Computed values

1. Ga₂IrSc₄Zn (space group R3̄m, #166): r²SCAN modulus of elasticity in shear 50.6 GPa, elastic modulus 130 GPa, transverse contraction ratio 0.29, theoretical density 6.65 g/cm3, bulk modulus 101 GPa, Ranganathan–Ostoja-Starzewski anisotropy index 1.6